When C14 Laves phase Fe2Ta is calculated with GGA-PBEsol, the electronic DOS in a window of about ±0.4 eV centered on the Fermi energy is 1.290 states/eV per atom, the near-E_F spin polarization is -10.39 % and the largest local magnetic moment (spin contribution) is 1.406 Bohr magnetons.